| compound | symmetry | case | functional | δ(Ir) relative to metallic Ir [mm/s] |
|---|---|---|---|---|
| monoclinic GaIrSe<sub>3</sub> | P2<sub>1</sub>/m | Mössbauer signal from 193Ir nuclei | r2SCAN+rVV10 | -0.93 |